clean Ir(111), surface Ir atom (bonded to 9 Ir, and to Al of the adsorbate; level with the adsorbate-free surface's top heavy atom) beside intact adsorbed AlEt3, 0.98 nm⁻² coverage by r²SCAN+rVV10 (remark: partly dissociated, with a bond stretched by over 18%) => Ir-Ir bond length (min) 2.65 Å, largest bonded Ir–Ir distance 2.85 Å, d(Ir–Al_ads) 2.43 Å